According to PBE0-D3(BJ)//ωB97X-D3(BJ), an intermediate of the gas-phase ligand exchange Cu(Me-amd) + Zn(C2H5)2 → Cu(C2H5) + Zn(Me-amd)(C2H5) (singlet, with both the old and the new bonds; Me-amd: N,N'-dimethylacetamidinate) (remark: not checked against measurements) has a ΔH(298 K) relative to separated reactants of -192.6 kJ mol⁻¹.
At the r2SCAN meta-GGA level, calcium on the aluminum site (CaAl) in InAl₇N₈ in Cm (ordered compound, not a random alloy, Wyckoff site 2a, 4 × N at d_avg = 1.91 Å) shows a Ca–N nearest-neighbour bond length for charge 0 of 2.22 Å, a distance of the Ca atom from the lattice site, charge 0 of 0.10 Å, a Ca–N nearest-neighbour bond length for charge -1 of 2.23 Å and a distance of the Ca atom from the lattice site, charge -1 of 0.04 Å.
According to ωB97X-D3(BJ), the gas-phase protolysis Mo(CH2CHCH2)Cp(CO)2 + HCOOH → Mo(CH2CHCH2)(HCOO)(CO)2 + CpH has a Mo–O internuclear separation for the new bond in the first-listed product of 2.15 Å, a Mo–O Mayer bond order in the first product (new bond) of 0.85, a net atomic charge of Mo in the first product by Hirshfeld partitioning of 0.52 e, a new H–C bond length in the second product of 1.11 Å and a BO_Mayer(H–C) of the new bond in product 2 of 0.92.
According to B2GP-PLYP-D3(BJ)//ωB97X-D3(BJ), the gas-phase dissociation AlH2(OtBu) → AlH(OtBu) + H (remark: not checked against measurements) has a bond dissociation energy D_0 of 3.50 eV.
At the r²SCAN+rVV10 level, the ligand transfer O* + SOCl2 → O-SOCl* + Cl*, which hands Cl to a top W atom (originally bonded to 5 O) on clean monoclinic WO₃(001) surface (A = 1.08 nm² per surface cell) (remark: not checked against measurements; other bonds change too) shows an energy of the product relative to the separated reactants of -0.70 eV.
At the PBEsol (partly with r²SCAN force constants) + T-matrix and Boltzmann transport level, gallium on the silicon site (GaSi) in 4H-SiC (polytype 4H, site Si_h, q = -1, carrier scattering excluded, direction-averaged) (remark: the same calculation in r2SCAN missed its lab check on dopants that give free carriers; the defect's scattering is probably a little low; from a small supercell, whose images affect the defect strongly) shows a phonon thermal conductivity at room temperature and a defect density of 1 × 10¹⁷ cm⁻³ of 424 W/(m·K), a 300 K lattice thermal conductivity at a defect density of 1E18 cm-3 of 411 W/(m·K), a kL (300 K, defect conc. 1e19 cm⁻³) of 343 W/(m·K), a lattice thermal conductivity (LTC) with 1 × 10^20 defects/cm^3 at room temperature of 204 W/(m·K) and a 300 K lattice thermal conductivity at a defect density of 1E21 cm-3 of 90.7 W/(m·K).
At the RPBE on rescaled r²SCAN geometries level, a freestanding 0.5-nm-thick (001)-oriented thin film of TiSi in Pnma (8 atomic planes, Si/Ti termination top and bottom, bulk-truncated distance to the next Si/Ti layer 1.13 Å, 300 K, I ∥ [100]) (remark: not checked against measurements) shows a width-normalized ballistic conductance at ΔEF = -0.2 eV of 1.84 G₀/nm, a width-normalized ballistic conductance at ΔEF = -0.1 eV of 2.09 G₀/nm, a width-normalized ballistic conductance at ΔEF = +0.1 eV of 2.84 G₀/nm and a width-normalized ballistic conductance at ΔEF = +0.2 eV of 2.74 G₀/nm.
At the transition-state theory on rev-vdW-DF2//r²SCAN+rVV10 level, the reaction [C4H7O2]* + HfCp(NMe2)3 → NMe2* + [C4H7O2]Hf(C5H5)(NMe2)2* (HfCp(NMe2)3 = (cyclopentadienyl)tris(dimethylamido)hafnium) at a full inhibitor layer of butanoic acid (bound by nPrCOOH + OH* → C4H7O2* + H2O; 5.0 per nm²) on a-HfO₂ (6.7 OH/nm²) (lateral cell area 1.19 nm², under 10 Pa of gas) (remark: not checked against measurements; from a constrained structure, not a true saddle; one patch of a glass that a learned potential made; the final products' energy is unknown; with estimated vibrations) shows a log10 of the net turnover frequency in s⁻¹ at 150 °C, neglecting competing reactions of -51.5, a log10 of the net turnover frequency in s⁻¹ at 250 °C, neglecting competing reactions of -43.0 and a log10 of the net turnover frequency in s⁻¹ at 350 °C, neglecting competing reactions of -37.2.
At the PBE0-D3(BJ) level, the gas-phase reaction Zr(vinyl)(NMe2)3 → ZrH(NMe2)3 + C2H2 (remark: not checked against measurements; the saddle lies below the separated products) shows a one-step activation enthalpy at 298 K of 191.7 kJ mol⁻¹ and a molar entropy of activation for one step at 298 K and 1 bar of -9 J/(mol K).
According to PBE0-D3(BJ)/SMD//B3LYP-D4 with no outer waters, the aqueous equilibrium [InF2(H2O)4]⁺ + F⁻ ⇌ [InF3(H2O)4] (remark: the same calculation in ωB97M-V/SMD missed its lab check; the method's mean absolute error on like measurements is 8.8 log units; a structure keeps a stray imaginary mode) has a log K for binding at 25 °C of 12.3.
At the RPBE ΔSCF on r²SCAN+rVV10 geometries level, a Cl atom (bonded to Ta; one of 2 alike) of intact adsorbed TaCl5 on Ru(0001)-p(2×2)-O (θ = 1/4, hcp sites) (surface coverage 0.99 nm⁻²) (remark: not checked against measurements) shows a ΔEB(Cl 2p3/2) vs. TaCl₅(g) (Cl bound to Ta, 2.27 Å from its heavy neighbor) after adding the work function Φ of the adsorbate-free surface of -3.14 eV.
At the LC-ωPBE-D3(BJ)/SMD//B3LYP-D4 level, the aqueous cleavage of the Si-Si bond of Si(OH)3-SiH2OH (a cluster model of silicon) by OH⁻ (3 further explicit waters, etchant at 1 mol/L, associative path) (remark: this method missed its lab check) shows a ΔG‡(25 °C, largest rise from reactants or any earlier minimum) of 54.5 kJ mol⁻¹ and a decadic logarithm of the Eyring–Polanyi rate per bond in s⁻¹ at 25 °C with etchant at 1 mol dm⁻³ of 3.2.